Computed values

At the r²SCAN+rVV10 level, Cs2MoOS3 in Pnma shows a minimum Mo–O interatomic distance of 1.74 Å, a minimum Mo–S interatomic distance of 2.20 Å, a minimum Cs–O interatomic distance of 3.16 Å and a minimum Cs–S interatomic distance of 3.49 Å.
According to r²SCAN+U+rVV10, RbTlNiBr6 in P312 has a minimum Ni–Br interatomic distance of 2.57 Å, a minimum Tl–Br interatomic distance of 2.76 Å and a minimum Rb–Br interatomic distance of 3.37 Å.
According to r²SCAN+U, BiPuO4 in I41/amd has a minimum Pu–O interatomic distance of 2.31 Å and a minimum Bi–O interatomic distance of 2.39 Å.
At the r2SCAN level, K2LiInMo3O12 in P21 shows a minimum Mo–O interatomic distance of 1.73 Å, a minimum Li–O interatomic distance of 2.00 Å, a minimum In–O interatomic distance of 2.13 Å and a minimum K–O interatomic distance of 2.66 Å.
At the r2SCAN level, Tutton salt Tl2Mg(SO4)2·6H2O shows a minimum H–O interatomic distance of 0.98 Å, a minimum S–O interatomic distance of 1.48 Å, a minimum Mg–O interatomic distance of 2.04 Å and a minimum Tl–O interatomic distance of 2.77 Å.
At the r2SCAN level, LaPt4Si in Cmcm shows a minimum Pt–Si interatomic distance of 2.35 Å, a shortest Pt–Pt distance of 2.75 Å and a minimum La–Pt interatomic distance of 2.91 Å.
According to r2SCAN, Yb(SeO3)F in P-1 has a minimum Se–O interatomic distance of 1.67 Å and a minimum Yb–F interatomic distance of 2.15 Å.
At the r2SCAN level, YPt2Zn2 in P21/m shows a minimum Pt–Zn interatomic distance of 2.52 Å and a minimum Y–Pt interatomic distance of 2.91 Å.
At the r2SCAN level, Sc2Ru3Al in Cmmm shows a minimum Ru–Al interatomic distance of 2.65 Å and a minimum Sc–Ru interatomic distance of 2.68 Å.
At the r2SCAN level, Mg2Zn7 in R-3m shows a shortest Zn–Zn distance of 2.54 Å and a minimum Mg–Zn interatomic distance of 2.94 Å.
At the r2SCAN level, KCrO3F in P1 shows a minimum Cr–O interatomic distance of 1.60 Å, a minimum Cr–F interatomic distance of 1.77 Å, a minimum K–F interatomic distance of 2.75 Å and a minimum K–O interatomic distance of 2.77 Å.
At the r2SCAN level, TiCr2B4 in Immm shows a shortest B–B distance of 1.76 Å, a minimum Cr–B interatomic distance of 2.19 Å and a minimum Ti–B interatomic distance of 2.32 Å.
At the r²SCAN+rVV10 level, SrLaAuSeS2 in Cmcm shows a minimum Au–S interatomic distance of 2.49 Å, a minimum Au–Se interatomic distance of 2.68 Å, a minimum La–S interatomic distance of 2.92 Å and a minimum Sr–Se interatomic distance of 3.08 Å.
According to r2SCAN, MgNiAgIn in F-43m has a minimum Mg–Ag interatomic distance of 2.78 Å and a minimum Ni–In interatomic distance of 2.78 Å.
At the r2SCAN level, Hg4As2O7 in Pnma shows a minimum As–O interatomic distance of 1.66 Å and a minimum Hg–O interatomic distance of 2.13 Å.
According to r2SCAN, La3HfP5 in P63/mcm has a minimum Hf–P interatomic distance of 2.63 Å, a minimum La–P interatomic distance of 2.97 Å and a shortest P–P distance of 2.99 Å.